AgCdInS3 (space group Cm) | r2SCAN+rVV10 | mean net atomic charge of Ag from Bader analysis: 0.42 e | mean net atomic charge of Cd from Bader analysis: 0.93 e | mean net atomic charge of In from Bader analysis: 1.34 e | mean net atomic charge of S from Bader analysis: -0.90 e
AlNiTe (space group R3m) | r2SCAN+rVV10 | E_F-referenced center of mass of the occupied Te 5p partial DOS: -3.81 eV
C10H5Ag2N3O4 (space group Cc) | r2SCAN+rVV10 | bulk elastic modulus: 27 GPa
AlRe₃Y₂ (space group P6₃/mmc) | r²SCAN | N_4d(E_F) of Y in states/(eV·Y atom): 0.59 | N_5d(E_F) of Re in states/(eV·Re atom): 0.48 | N_3p(E_F) of Al in states/(eV·Al atom): 0.30
C10H11BrN3O3Re (space group P-1) | r²SCAN | r2SCAN-calculated gap in the absence of spin-orbit effects: 3.63 eV
Cu₄OF₆ (space group P1) | r²SCAN | valence band effective density of states N_v at 300 K: 8.8e+20 cm⁻³ | energy separation to the next valence band of the same spin: 0.01 eV | energy offset to the valence-band maximum of the other spin channel: 0.12 eV
ZnY₂B₂ (space group Cmmm) | r²SCAN | EFG V_zz (Y): 3.98 ×10²¹ V/m² | EFG asymmetry parameter η at the Y site: 0.07 | EFG V_zz (Zn): 2.52 ×10²¹ V/m² | EFG asymmetry parameter η at the Zn site: 0.46 | magnitude of the Zn quadrupole coupling constant: 7.44 MHz | position of the highest-frequency peak in the zinc NQR spectrum: 2.15 MHz
Al₄Ga₄Mg₅ (space group I4/m) | r²SCAN | computed bandgap: 0.00 eV